DFT results

PbMg₂ZnTe₄ [#25], constrained to the HgMg₂ZnTe₄ lattice by HSE -> calculated band gap 1.30 eV
Hf₃Zr₃GeSi₂ [#189], (112̄0) biaxial strain, ε = +1.5% by r²SCAN -> lattice constant a 7.444 Å, lattice constant c 3.789 Å, density 8.680 g/cm³, mean distance to the nearest neighbour 2.788 Å, shortest distance from Si to its first shell of neighbours 2.759 Å, longest distance from Si to its first shell of neighbours 2.967 Å
Ca₃GeO₅ [#215], (001) biaxial strain, ε = -1% by SevenNet-l3i5+D3(BJ) (machine-learned potential) -> energy relative to the unstrained cell 0.816 meV/atom, mean in-plane stress, positive in tension -0.923 GPa
K₂TcF₆ [#164] by GGA-PBEsol (remark: doubtful: the average over energy may be far from the value at the Fermi level itself, and can even change the other way) -> density of states within about 0.2 eV of the Fermi level 1.725 states/eV per atom
GdAuGe [#194] by PET-OMat-S (machine-learned potential) -> lowest optical phonon at the zone centre (negative if imaginary) -79.88 cm⁻¹
AgScPt₂Ga₂ [#164] by HSE -> density of states within about 0.2 eV of the Fermi level 0.281 states/eV per atom
Sc₂Te₂ClBr [#8] by vdW-DF-cx -> calculated smallest direct gap 2.017 eV
BeCdHgS3 [P3m1] by DFT-LDA -> calculated smallest direct gap 0.804 eV
In₇GaAs₄Sb₄ [#6] by GGA-PBEsol -> formation energy -0.11 eV per atom
Ga₅PAs₂Sb₂ [#119] by PET-OMAD-S+D3(BJ) (machine-learned potential) -> volume 23.5 Å³ per atom
SrLiZnAs₂ [#119] by PET-MAD-S 1.6 (machine-learned potential) -> elastic constant C44 23.29 GPa, Poisson's ratio (Hill average) 0.265, longitudinal speed of sound in a polycrystal 4.269 km/s, transverse speed of sound in a polycrystal 2.413 km/s, elastic Debye temperature 290.9 K
Sn₄SO₇ [#146], +3% shear, axes [0001] and [11̄00] by r2SCANh -> calculated band gap 1.47 eV